Calculated properties

the tetragonal trirutile CrO6Ta2 (100) surface (3 O termination above CrTa2) was studied in DFT (r2SCAN), where its tensile surface stress averaged over directions equals 0.0 N/m.